Simulation summary

am-InGaZnO4, In atom (with a share of the trapped electrons; neighbours O at 2.20, 2.26, 2.30 and 2.33 Å; nearest metal Zn at 2.67 Å; 1.78 Å from the defect) at an O vacancy holding one H (charge -1; as H on metal; the missing O was bonded to 1 In, 1 Ga and 1 Zn; nearest metals In at 1.8 Å, Zn at 1.9 Å, Ga at 2.1 Å, In at 2.7 Å and In at 3.5 Å); r2SCAN meta-GGA (remark: not checked against measurements; a learned potential made the glass; it may ionize in a larger cell; metals trap two of the electrons, and in HSE06 such forms are almost never as stable as charge +1; without the cell's charged background, about 0.2 eV higher per unit of positive charge; with the core hole its sign may differ); initial-state In 1s core-level shift (CLS) from the mean In binding energy in the defect-free film 0.32 eV; initial-state In 1s core-level shift (CLS) from the same atom's binding energy in the pristine structure -0.15 eV
SiO2(0001) (α-quartz, 9.7 geminal SiOH/nm²), etch step (*O)2SiF2 + Cl2(g) → (*O)SiClF2 + *OCl (Cl2 breaking the Si-O back bond), 1.44 nm² surface cell; rev-vdW-DF2//r²SCAN+rVV10 (remark: not checked against measurements; a ligand bridges two atoms, which the equation doesn't show); relative energy of the product (separated reactants = 0) 1.98 eV